DFT results

Si0.5Ge0.5(100), with OH on each dimer's Si and H on its Ge, on alternate sides of the row, after replacing 2.4 OH per nm² by F, 1.23 nm² surface cell; r2SCAN+rVV10 (remark: from a provisional projection; one random arrangement of the alloy); average F–Si ICOHP of added F bonded to 1 Si -8.03 eV; ICOBI-derived mean bond order of F–Si bonds formed by added F having 1 Si in the first coordination shell 0.66
Si(100)(2×1)-H (one H atop each dimer atom) with 5.1 F per nm² substituted for H, 1.18 nm² surface cell; r2SCAN+rVV10 (remark: from a provisional projection); average F–Si ICOHP of added F bonded to 1 Si -8.10 eV; ICOBI-derived mean bond order of F–Si bonds formed by added F having 1 Si in the first coordination shell 0.66
β-Si₃N₄(101̄0) after exchange of 0.8 N/nm² for F at a F:N ratio of 3:1, starting from the bare surface, 1.32 nm² surface cell; r2SCAN+rVV10 (remark: a rebuilt layer, which a real surface needn't reach; from a provisional projection); average F–Si ICOHP of added F bonded to 1 Si -8.89 eV; ICOBI-derived mean bond order of F–Si bonds formed by added F having 1 Si in the first coordination shell 0.67
free-OH-terminated a-SiO₂ with 2.8 HF/nm² adsorbed (rearranged structure), 1.45 nm² surface cell; r2SCAN+rVV10 (remark: a rebuilt layer, which a real surface needn't reach; from a provisional projection; one patch of a glass that a learned potential made); average F–Si ICOHP of added F bonded to 1 Si -9.01 eV; ICOBI-derived mean bond order of F–Si bonds formed by added F having 1 Si in the first coordination shell 0.67